Computed values

| formula | case | method | remark | energetically favoured charge state with EF at the top of the In0.5Ga0.5As valence band [e] | stable charge state for the Fermi level at the In0.5Ga0.5As conduction band minimum [e] |
|---|---|---|---|---|---|
| In vacancy near the interface of pseudomorphic In0.5Ga0.5As on InP(001) | 3.7 Å into the InP from interface 1, at a site bonded to 4 P | TASK | one site in one model; shallow levels aren't counted; the defect moves or rebonds away from this site | 1 | -3 |